According to r²SCAN+rVV10, the TaB$_2$ (0001)/rhombohedral Al$_2$O$_3$ (0001) interface (remark: this method failed a lab check: work of separation) has a separation work of 1.45 J/m2.